{"formula": "GaAlN2", "sg": "Cm", "case": "neutral Al interstitial, 36-atom cell", "xc": "PBEsol", "remark": "doubtful", "total spin magnetic moment of the cell [μB]": 0.000, "largest atomic spin magnetic moment [μB]": 0.000}